Compound, System, Method, Remark, Result
reaction Mo(CH2CHCH2)Cp(CO)2* → Mo(cyclo[CCHCHCHCH])(CH2CHCH2)(CO)2* + H* on Mo(110) precovered with 9.1 CO per nm², 1.75 nm² cell, r2SCAN+rVV10//rev-vdW-DF2, "the same calculation in rev-vdW-DF2 missed its lab check on clean surfaces' barriers; the barrier may be far too high, as the path may not begin at the reactant's lowest pose", "forward activation barrier from the adsorbed reactant 2.26 eV; change in transition-state energy from the clean surface, with both energies relative to the gas 3.52 eV"
surface reaction CH3N_ads → CH3_ads + N_ads on tetragonal MoSi2(110) terminated by both Mo and Si atoms, -, optB88-vdW//rev-vdW-DF2, the same calculation in rev-vdW-DF2 missed its lab check, forward activation barrier from the adsorbed reactant 1.53 eV